Computed values

SiH4 on Si(111) whose top Si atoms each carry one CH3, coverage 0.87 per nm², intact by r²SCAN+rVV10 => min. nonbonded d(Si···H), Si in adsorbate, H in surface 3.06 Å, largest Δd(Si-H) on adsorption 0.002 Å
SiF4 adsorbed on TiN(111), with a full layer of NH in the places of the next N, coverage 1.08 per nm², intact by r²SCAN+rVV10 (remark: an idealized termination) => min. nonbonded d(Si···H), Si in adsorbate, H in surface 3.06 Å, largest Δd(Si-F) on adsorption 0.002 Å
Si(OEt)4 adsorbed on Si0.5Ge0.5(100)-(2×1), with one H on each dimer atom, coverage 0.82 per nm², intact by r²SCAN+rVV10 (remark: one random arrangement of the alloy) => min. nonbonded d(Si···H), Si in adsorbate, H in surface 3.05 Å
SiH2(NHtBu)2 adsorbed on Ge(100)-(2×1), with one H on each dimer atom, coverage 0.39 per nm², intact by r²SCAN+rVV10 => min. nonbonded d(Si···H), Si in adsorbate, H in surface 2.83 Å